* La3Bi5O12 (space group I-43m), element: O, temperature: 1200, vacancies: 2: PET-MAD corrected by r2SCAN+U, by classical dynamics log₁₀ of the oxygen self-diffusion coefficient (or its upper limit) from molecular dynamics with a DFT-corrected interatomic potential at 1200 K with 2% of O sites vacant -6.51 cm²/s, log O-ion conductivity (or upper bound) at 1200 K with 2% O vacancies -1.17 log₁₀ of S/cm